YZr2Ni [P4mm, #99] | r2SCAN | shear modulus: 36.9 GPa | Young's modulus of elasticity: 96.4 GPa | Poisson's ratio: 0.31 | theoretical density: 6.29 g/cm³ | inverse volume compressibility: 82.5 GPa | universal elastic anisotropy (A_U): 0.58
AgRuF7 [P21/c] | r2SCAN | main component V_zz of the EFG tensor at Ag: -15.1 ×10²¹ V/m² | EFG asymmetry (Ag): 0.17 | main component V_zz of the EFG tensor at Ru: -3.82 ×10²¹ V/m² | EFG asymmetry (Ru): 0.24 | Ru NQCC (absolute value): 42.5 MHz | highest NQR transition frequency for Ru: 12.6 MHz
Rb3CaNp2O9 [P-3m1, #164] | r2SCAN | magnitude of the Np spin magnetic moment with spin-orbit coupling: 0.47 μ_B
Sc2ZrP3 [Pnma] | r2SCAN | CIELAB lightness: 68 | redness (a*): -2 | CIE 1976 b* coordinate: -4 | metric chroma C*_ab: 5